## pristine (010) facet of Pnma NiSi (smallest lattice constant b), Al atom (bonded to O and 2 C, and to 2 Ni of the surface) of intact adsorbed AlMe2(OiPr), surface coverage 0.44 nm⁻²
r2SCAN ΔSCF on r2SCAN+rVV10 geometries results
remark: not checked against measurements; the thin slab distorts; the surface is metastable, as it has a lower form; at best metastable, as a reacted form is lower
core-level Al 2p3/2 binding-energy shift (relative to Al bonded to O and 2 C in gaseous AlMe2(OiPr), after adding the adsorbate-free surface's work function): -1.59 eV
initial-state part of the Al 2p3/2 shift (relative to Al bonded to O and 2 C in gaseous AlMe2(OiPr), after adding the adsorbate-free surface's work function): 1.12 eV
final-state (screening) part of the Al 2p3/2 shift (relative to Al bonded to O and 2 C in gaseous AlMe2(OiPr), after adding the adsorbate-free surface's work function): -2.71 eV